{"formula": "gaseous Ta(NtBu)(NEtMe)2", "case": "name: (tert-butylimido)bis(ethylmethylamido)tantalum", "xc": "binary-encounter-Bethe (BEB) theory on G0W0 levels//ωB97X-D3(BJ)", "remark": "not checked against measurements", "electron-impact ionization rate coefficient (Maxwellian electrons, kT = 2 eV) [m³/s]": 2.3e-15, "electron-impact ionization rate coefficient (Maxwellian electrons, kT = 3 eV) [m³/s]": 1.3e-14, "electron-impact ionization rate coefficient (Maxwellian electrons, kT = 5 eV) [m³/s]": 7.1e-14, "electron-impact ionization rate coefficient (Maxwellian electrons, kT = 10 eV) [m³/s]": 3.3e-13}
{"formula": "gaseous Nb(NEt2)3", "case": "name: tris(diethylamido)niobium", "xc": "binary-encounter-Bethe (BEB) theory on G0W0 levels//ωB97X-D3(BJ)", "remark": "not checked against measurements", "electron-impact ionization rate coefficient (Maxwellian electrons, kT = 2 eV) [m³/s]": 3.7e-15, "electron-impact ionization rate coefficient (Maxwellian electrons, kT = 3 eV) [m³/s]": 1.8e-14, "electron-impact ionization rate coefficient (Maxwellian electrons, kT = 5 eV) [m³/s]": 8.9e-14, "electron-impact ionization rate coefficient (Maxwellian electrons, kT = 10 eV) [m³/s]": 4e-13}
{"formula": "gaseous Si(OMe)3(StBu)", "case": "name: (tert-butanethiolato)trimethoxysilane", "xc": "binary-encounter-Bethe (BEB) theory on G0W0 levels//ωB97X-D3(BJ)", "remark": "not checked against measurements", "electron-impact ionization rate coefficient (Maxwellian electrons, kT = 2 eV) [m³/s]": 7.2e-16, "electron-impact ionization rate coefficient (Maxwellian electrons, kT = 3 eV) [m³/s]": 6e-15, "electron-impact ionization rate coefficient (Maxwellian electrons, kT = 5 eV) [m³/s]": 4.1e-14, "electron-impact ionization rate coefficient (Maxwellian electrons, kT = 10 eV) [m³/s]": 2.2e-13}
{"formula": "gaseous Ti(CF3)Cl3", "case": "name: trichloro(trifluoromethyl)titanium", "xc": "binary-encounter-Bethe (BEB) theory on Hartree-Fock orbitals with an ωB97M-V threshold", "remark": "not checked against measurements", "electron-impact ionization rate coefficient (Maxwellian electrons, kT = 2 eV) [m³/s]": 1.1e-16}
{"formula": "gaseous Si(NMe2)(OEt)", "case": "name: (dimethylamido)(ethoxo)silicon", "xc": "binary-encounter-Bethe (BEB) theory on G0W0 levels//ωB97X-D3(BJ)", "remark": "not checked against measurements", "electron-impact ionization rate coefficient (Maxwellian electrons, kT = 2 eV) [m³/s]": 6.4e-16, "electron-impact ionization rate coefficient (Maxwellian electrons, kT = 3 eV) [m³/s]": 4.6e-15, "electron-impact ionization rate coefficient (Maxwellian electrons, kT = 5 eV) [m³/s]": 2.7e-14, "electron-impact ionization rate coefficient (Maxwellian electrons, kT = 10 eV) [m³/s]": 1.4e-13}
{"formula": "gaseous SiOF", "case": "name: fluorooxosilicon", "xc": "binary-encounter-Bethe (BEB) theory on G0W0 levels//ωB97X-D3(BJ)", "remark": "not checked against measurements", "electron-impact ionization rate coefficient (Maxwellian electrons, kT = 2 eV) [m³/s]": 6.9e-17, "electron-impact ionization rate coefficient (Maxwellian electrons, kT = 3 eV) [m³/s]": 7.1e-16, "electron-impact ionization rate coefficient (Maxwellian electrons, kT = 5 eV) [m³/s]": 5.5e-15, "electron-impact ionization rate coefficient (Maxwellian electrons, kT = 10 eV) [m³/s]": 3.2e-14}
{"formula": "gaseous IrCp(thf)", "case": "name: (cyclopentadienyl)(tetrahydrofuran)iridium", "xc": "binary-encounter-Bethe (BEB) theory on Hartree-Fock orbitals with an ωB97M-V threshold", "remark": "not checked against measurements; a ground state's spin is unsure", "electron-impact ionization rate coefficient (Maxwellian electrons, kT = 2 eV) [m³/s]": 2.9e-15, "electron-impact ionization rate coefficient (Maxwellian electrons, kT = 3 eV) [m³/s]": 1.3e-14}
{"formula": "gaseous ScOBr", "case": "name: bromooxoscandium", "xc": "binary-encounter-Bethe (BEB) theory on G0W0 levels//ωB97X-D3(BJ)", "remark": "not checked against measurements", "electron-impact ionization rate coefficient (Maxwellian electrons, kT = 2 eV) [m³/s]": 4.2e-16, "electron-impact ionization rate coefficient (Maxwellian electrons, kT = 3 eV) [m³/s]": 3.2e-15, "electron-impact ionization rate coefficient (Maxwellian electrons, kT = 5 eV) [m³/s]": 1.9e-14, "electron-impact ionization rate coefficient (Maxwellian electrons, kT = 10 eV) [m³/s]": 8.4e-14}